Computed values

compound & space group & method & result \\
\hline
tetraphosphorus nonaoxide & Pnma & r2SCAN+rVV10 & density 2.72 g/cm³; cohesive energy 5.11 eV/atom \\
Rb$_2$HgSn(100) & Cmcm & r2SCAN & surface energy 0.2 J/m2 \\
AgZn2GaS4 & Pmn21 & an optimally tuned hybrid with spin-orbit coupling & theoretical band gap 3.4 eV \\
Ti$_4$Mn$_2$AlC$_5$ & P6$_3$/mmc & r2SCAN & net magnetic moment 0.0 μB/atom \\